{"compound": "Si0.5Ge0.5(100)-(2×1), with one H on each dimer atom", "system": "etch step (*Ge)2(*SiH)GeH + H2O(g) → (*Ge)2(*SiH)Ge(OH) + H2(g) (H2O replacing H), 1.22 nm² cell", "method": "transition-state theory on HSE06-D3(BJ)//r²SCAN+rVV10", "remark": "r2SCAN+rVV10 missed its lab check on barriers; one random arrangement of the alloy", "log10 of the rate per empty site in s⁻¹ for gas-phase reactant at 1 Torr crossing the barrier at 25 °C": -23.5, "log10 of the rate per empty site in s⁻¹ for gas-phase reactant at 1 Torr crossing the barrier at 250 °C": -12.4, "log10 of the rate per empty site in s⁻¹ for gas-phase reactant at 1 Torr crossing the barrier at 600 °C": -6.3, "log10 of the rate constant (s⁻¹) from the adsorbed state at 25 °C": -17.6, "log10 of the rate constant (s⁻¹) from the adsorbed state at 250 °C": -5.3}
{"compound": "Si(110) with a single hydrogen atom chemisorbed on each first-layer silicon atom", "system": "etch step (*Si)(*SiH)2SiH + MeOH(g) → (*Si)(*SiH)2Si(OCH3) + H2(g) (MeOH replacing H), simulation box with 1.25 nm² in-plane area", "method": "transition-state theory on HSE06-D3(BJ)//r²SCAN+rVV10 with a CCSD(T) cluster correction", "remark": "r2SCAN+rVV10 missed its lab check on barriers", "log10 reaction rate (s⁻¹ per free site, from gas, 1 Torr, 25 °C)": -23.4, "log10 reaction rate (s⁻¹ per free site, from gas, 1 Torr, 250 °C)": -12.6, "log10 reaction rate (s⁻¹ per free site, from gas, 1 Torr, 600 °C)": -6.6, "log10 of the rate constant in s⁻¹ for reaction from the adsorbed state at 25 °C": -16.3, "log10 of the rate constant in s⁻¹ for reaction from the adsorbed state at 250 °C": -4.4}
{"compound": "clean Si0.25Ge0.75(001)-(2×1)", "system": "reaction SiH4(g) → SiH3* + H* (dissociative adsorption) at the two atoms of one dimer (bare Si and bare Si), slab model with a 2.51 nm² lateral cell", "method": "transition-state theory on rev-vdW-DF2//r²SCAN+rVV10", "remark": "r2SCAN+rVV10 missed its lab check on barriers; one random arrangement of the alloy", "base-10 logarithm of the per-site rate (s⁻¹, per free site) of barrier crossing from the gas at 1 Torr and 300 °C": 1.9, "base-10 logarithm of the per-site rate (s⁻¹, per free site) of barrier crossing from the gas at 1 Torr and 400 °C": 2.1, "base-10 logarithm of the per-site rate (s⁻¹, per free site) of barrier crossing from the gas at 1 Torr and 500 °C": 2.2, "log10 of the rate constant in s⁻¹ from the adsorbed state at 300 °C": 9.3, "log10 of the rate constant in s⁻¹ from the adsorbed state at 400 °C": 9.7, "log10 of the rate constant in s⁻¹ from the adsorbed state at 500 °C": 9.9}
{"compound": "fluorinated (-111)-oriented slab of monoclinic HfO2 with 18.3 × 10¹⁴ fluorine atoms per cm²", "system": "ligand transfer F* + BCl3 → Cl* + BFCl2, which hands Cl to a top Hf atom (originally bonded to 5 F and 3 O; already with 1 Cl in place of as many F), periodic surface cell, 1.31 nm² in area", "method": "transition-state theory on HSE06-D3(BJ)//r²SCAN+rVV10", "remark": "r2SCAN+rVV10 missed its lab check on barriers; a lower path may exist; a surface atom is also pulled from its site; the starting surface has a lower form; the surface is metastable, as it has a lower form", "log10 of the rate per empty site in s⁻¹ for gas-phase reactant at 1 Torr crossing the barrier at 150 °C": -4.6, "log10 of the rate per empty site in s⁻¹ for gas-phase reactant at 1 Torr crossing the barrier at 250 °C": -3.5, "log10 of the rate per empty site in s⁻¹ for gas-phase reactant at 1 Torr crossing the barrier at 350 °C": -2.7, "log10 of the rate constant (s⁻¹) from the adsorbed state at 150 °C": 0.8, "log10 of the rate constant (s⁻¹) from the adsorbed state at 250 °C": 2.9, "log10 of the rate constant (s⁻¹) from the adsorbed state at 350 °C": 4.3}
{"compound": "H-terminated Ge(111)", "system": "reaction SiHCl3(g) + H* → SiHCl2* + HCl(g) (exchange with a surface group; the two bonds swap partners) at a surface Ge atom, slab model with a 1.25 nm² lateral cell", "method": "transition-state theory on RPBE//r²SCAN+rVV10", "remark": "not checked against measurements", "base-10 logarithm of the per-site rate (s⁻¹, per free site) of barrier crossing from the gas at 1 Torr and 300 °C": -20.1, "base-10 logarithm of the per-site rate (s⁻¹, per free site) of barrier crossing from the gas at 1 Torr and 400 °C": -16.8, "base-10 logarithm of the per-site rate (s⁻¹, per free site) of barrier crossing from the gas at 1 Torr and 500 °C": -14.3}
{"compound": "hydroxylated α-cristobalite SiO2(101) (4.9 OH/nm², single silanols)", "system": "etch step (*O)3Si(OCH3) + HF(g) → (*O)3SiF + CH3OH(g) (HF replacing OCH3), simulation box with 1.63 nm² in-plane area", "method": "transition-state theory on r²SCAN+rVV10", "remark": "this method missed its lab check on barriers", "log10 reaction rate (s⁻¹ per free site, from gas, 1 Torr, 250 °C)": -2.2, "log10 reaction rate (s⁻¹ per free site, from gas, 1 Torr, 600 °C)": -0.5, "log10 of the rate constant in s⁻¹ for reaction from the adsorbed state at 25 °C": -7.2, "log10 of the rate constant in s⁻¹ for reaction from the adsorbed state at 250 °C": 1.2, "log10 of the rate constant in s⁻¹ for reaction from the adsorbed state at 600 °C": 5.6}
{"compound": "clean 2×1-reconstructed Si(001) surface with one Ga impurity just beneath the reaction site", "system": "reaction SiH4(g) → SiH3* + H* (dissociative adsorption) at the two atoms of one dimer (bare Si and bare Si), slab model with a 2.36 nm² lateral cell", "method": "transition-state theory on rev-vdW-DF2//r²SCAN+rVV10", "remark": "r2SCAN+rVV10 missed its lab check on barriers", "base-10 logarithm of the per-site rate (s⁻¹, per free site) of barrier crossing from the gas at 1 Torr and 400 °C": 2.3, "base-10 logarithm of the per-site rate (s⁻¹, per free site) of barrier crossing from the gas at 1 Torr and 600 °C": 2.5, "base-10 logarithm of the per-site rate (s⁻¹, per free site) of barrier crossing from the gas at 1 Torr and 800 °C": 2.6, "base-10 logarithm of the per-site rate (s⁻¹, per free site) of barrier crossing from the gas at 1 Torr and 1000 °C": 2.7, "log10 of the rate constant in s⁻¹ from the adsorbed state at 400 °C": 9.3, "log10 of the rate constant in s⁻¹ from the adsorbed state at 600 °C": 9.9}
{"compound": "clean GaAs(110)", "system": "reaction Zn(CH3)2(g) → ZnCH3* + CH3* (dissociative adsorption; ZnCH3 goes to the As atom and CH3 to the Ga atom) at two bonded surface atoms (bare Ga and bare As), 1.35 nm² cell", "method": "transition-state theory on rev-vdW-DF2//r²SCAN+rVV10", "remark": "r2SCAN+rVV10 missed its lab check on barriers; a barrierless path may exist; a lower path may exist", "base-10 logarithm of the per-site rate (s⁻¹, per free site) of barrier crossing from the gas at 1 Torr and 400 °C": 2.7, "base-10 logarithm of the per-site rate (s⁻¹, per free site) of barrier crossing from the gas at 1 Torr and 550 °C": 2.5, "base-10 logarithm of the per-site rate (s⁻¹, per free site) of barrier crossing from the gas at 1 Torr and 700 °C": 2.5, "log10 of the rate constant in s⁻¹ from the adsorbed state at 400 °C": 11.8, "log10 of the rate constant in s⁻¹ from the adsorbed state at 550 °C": 11.9, "log10 of the rate constant in s⁻¹ from the adsorbed state at 700 °C": 11.9}
{"compound": "H-covered 4H-SiC(0001) with bilayer steps", "system": "reaction SiCl2(g) + H* → SiHCl2* (insertion in a surface bond) at a surface C atom at a step's edge, 2.62 nm² cell", "method": "transition-state theory on HSE06-D3(BJ)//r²SCAN+rVV10", "remark": "not checked against measurements", "base-10 logarithm of the per-site rate (s⁻¹, per free site) of barrier crossing from the gas at 1 Torr and 1100 °C": -3.7, "base-10 logarithm of the per-site rate (s⁻¹, per free site) of barrier crossing from the gas at 1 Torr and 1350 °C": -2.7, "base-10 logarithm of the per-site rate (s⁻¹, per free site) of barrier crossing from the gas at 1 Torr and 1600 °C": -1.9, "log10 of the rate constant in s⁻¹ from the adsorbed state at 1100 °C": 4.5, "log10 of the rate constant in s⁻¹ from the adsorbed state at 1350 °C": 5.7, "log10 of the rate constant in s⁻¹ from the adsorbed state at 1600 °C": 6.6}
{"compound": "hydroxylated α-Al2O3(0001), with 15.3 bridging OH per nm²", "system": "etch step *Al + *OH + HF(g) → *Al-F + H2O(g) (HF turning OH into H2O), 1.37 nm² cell", "method": "transition-state theory on RPBE//r²SCAN+rVV10", "remark": "not checked against measurements; a lower path may exist", "log10 of the rate per empty site in s⁻¹ for gas-phase reactant at 1 Torr crossing the barrier at 250 °C": -6.4, "log10 of the rate per empty site in s⁻¹ for gas-phase reactant at 1 Torr crossing the barrier at 600 °C": -2.6, "log10 of the rate constant (s⁻¹) from the adsorbed state at 25 °C": -12.1, "log10 of the rate constant (s⁻¹) from the adsorbed state at 250 °C": -1.2, "log10 of the rate constant (s⁻¹) from the adsorbed state at 600 °C": 4.6}
{"compound": "pristine rutile TiO2(110)", "system": "etch step CF4(g) → CF3 (on 1 O and 1 Ti) + F (on 1 Ti) (CF4 breaking its C-F bond), periodic surface cell, 1.15 nm² in area", "method": "transition-state theory on r²SCAN+rVV10", "remark": "not checked against measurements; sensitive to the slab's thickness", "log10 of the rate per empty site in s⁻¹ for gas-phase reactant at 1 Torr crossing the barrier at 25 °C": -31.2, "log10 of the rate per empty site in s⁻¹ for gas-phase reactant at 1 Torr crossing the barrier at 250 °C": -16.8, "log10 of the rate per empty site in s⁻¹ for gas-phase reactant at 1 Torr crossing the barrier at 600 °C": -8.9, "log10 of the rate constant (s⁻¹) from the adsorbed state at 25 °C": -27.5, "log10 of the rate constant (s⁻¹) from the adsorbed state at 250 °C": -10.3, "log10 of the rate constant (s⁻¹) from the adsorbed state at 600 °C": -1.2}
{"compound": "β-Si3N4(0001) with a mixed termination of 6.0 OH nm⁻² and 6.0 NH nm⁻²", "system": "etch step (*N)SiF3 + HF(g) → *NH + SiF4(g) (HF breaking the last Si-N back bond; once the site has reacted with 2 HF), simulation box with 1.50 nm² in-plane area", "method": "transition-state theory on rev-vdW-DF2//r²SCAN+rVV10", "remark": "r2SCAN+rVV10 missed its lab check on barriers; a higher saddle may lie on the way; the reference surface relaxed to a lower form; the surface is metastable, as it has a lower form", "log10 reaction rate (s⁻¹ per free site, from gas, 1 Torr, 25 °C)": -3.9, "log10 reaction rate (s⁻¹ per free site, from gas, 1 Torr, 250 °C)": -1.5, "log10 reaction rate (s⁻¹ per free site, from gas, 1 Torr, 600 °C)": -0.1, "log10 of the rate constant in s⁻¹ for reaction from the adsorbed state at 25 °C": -3.6, "log10 of the rate constant in s⁻¹ for reaction from the adsorbed state at 250 °C": 3.0, "log10 of the rate constant in s⁻¹ for reaction from the adsorbed state at 600 °C": 6.5}
{"compound": "InF3(01-12)", "system": "ligand transfer F* + BCl3 → Cl* + BFCl2, which hands Cl to a top In atom (originally bonded to 6 F), 1.17 nm² cell", "method": "transition-state theory on rev-vdW-DF2//r²SCAN+rVV10", "remark": "r2SCAN+rVV10 missed its lab check on barriers; a lower path may exist; the saddle may be that of another motion", "log10 of the rate per empty site in s⁻¹ for gas-phase reactant at 1 Torr crossing the barrier at 150 °C": 3.8, "log10 of the rate per empty site in s⁻¹ for gas-phase reactant at 1 Torr crossing the barrier at 250 °C": 3.4, "log10 of the rate per empty site in s⁻¹ for gas-phase reactant at 1 Torr crossing the barrier at 350 °C": 3.2, "log10 of the rate constant (s⁻¹) from the adsorbed state at 150 °C": 11.6, "log10 of the rate constant (s⁻¹) from the adsorbed state at 250 °C": 11.9, "log10 of the rate constant (s⁻¹) from the adsorbed state at 350 °C": 12.1}
{"compound": "AlN(10-10) with full NH2 coverage of the surface Al sites and full H coverage of the surface N sites (one per site)", "system": "reaction N-AlMe(OiPr)* + H → N-Al(OiPr)* + CH4 (ligand's removal by a hydrogen atom; following N-H* + AlMe2(OiPr) → N-AlMe(OiPr)* + CH4; the grafted Al is bonded to one N and one NH2 of the surface), slab model with a 0.93 nm² lateral cell", "method": "transition-state theory on HSE06-D3(BJ)//r²SCAN+rVV10", "remark": "not checked against measurements", "base-10 logarithm of the per-site rate (s⁻¹, per free site) of barrier crossing from the gas at 1 Torr and 100 °C": -7.1, "base-10 logarithm of the per-site rate (s⁻¹, per free site) of barrier crossing from the gas at 1 Torr and 200 °C": -4.6, "base-10 logarithm of the per-site rate (s⁻¹, per free site) of barrier crossing from the gas at 1 Torr and 300 °C": -2.9, "base-10 logarithm of the per-site rate (s⁻¹, per free site) of barrier crossing from the gas at 1 Torr and 400 °C": -1.7}
{"compound": "H-covered InP(001)-2×2", "system": "reaction SiH4(g) + H* → SiH3* + H2(g) (exchange with a surface group; the molecule's H atom bonds to the surface group's H atom, and the rest of the molecule stays on the surface) at a surface P atom, 1 H/dimer, cell area 1.39 nm²", "method": "transition-state theory on ωB97M-V//r²SCAN+rVV10", "remark": "not checked against measurements", "base-10 logarithm of the per-site rate (s⁻¹, per free site) of barrier crossing from the gas at 1 Torr and 400 °C": -9.9, "base-10 logarithm of the per-site rate (s⁻¹, per free site) of barrier crossing from the gas at 1 Torr and 550 °C": -7.5, "base-10 logarithm of the per-site rate (s⁻¹, per free site) of barrier crossing from the gas at 1 Torr and 700 °C": -5.9, "log10 of the rate constant in s⁻¹ from the adsorbed state at 400 °C": -3.5, "log10 of the rate constant in s⁻¹ from the adsorbed state at 550 °C": -0.8, "log10 of the rate constant in s⁻¹ from the adsorbed state at 700 °C": 1.1}